First-principles data

## adsorbed Al(CH<sub>3</sub>)<sub>2</sub>Cl on Mo(321)
rev-vdW-DF2 results
remark: some starts fell apart, so it may be short-lived
change in zero-point energy upon adsorption: -0.02 eV
total net Bader charge summed over the adsorbate atoms: -0.35 e
work-function difference between the surface with and without the adsorbate, one adsorbate per 1.11 nm²: -0.21 eV
highest adsorbate normal-mode frequency (harmonic approximation): 3002 cm⁻¹

## adsorbed PF<sub>3</sub> on Si-terminated CoSi<sub>2</sub>(111)
rev-vdW-DF2 results
change in zero-point energy upon adsorption: 0.06 eV
total net Bader charge summed over the adsorbate atoms: -0.12 e
work-function difference between the surface with and without the adsorbate, one adsorbate per 1.12 nm²: 0.09 eV
highest adsorbate normal-mode frequency (harmonic approximation): 810 cm⁻¹

## HCN adsorbed on the Si-terminated (112) surface of tetragonal MoSi<sub>2</sub>
rev-vdW-DF2 results
remark: the surface itself rearranges
change in zero-point energy upon adsorption: 0.09 eV
total net Bader charge summed over the adsorbate atoms: -2.10 e
work-function difference between the surface with and without the adsorbate, one adsorbate per 1.24 nm²: -0.13 eV
highest adsorbate normal-mode frequency (harmonic approximation): 3022 cm⁻¹

## SiCl<sub>2</sub> on Ni/Si-terminated NiSi(111)
rev-vdW-DF2 results
change in zero-point energy upon adsorption: 0.05 eV
total net Bader charge summed over the adsorbate atoms: -0.17 e
work-function difference between the surface with and without the adsorbate, one adsorbate per 1.16 nm²: 0.27 eV
highest adsorbate normal-mode frequency (harmonic approximation): 510 cm⁻¹